When Sn2Pt2S4TeSe3 (Cm) is calculated with SCAN+rVV10 (remark: doubtful: it includes the strain energy of another functional's geometry), the energy of mixing from SnPtS2Te2 and SnPtS2Se2 in the P2/m structure is 3.102 meV/atom.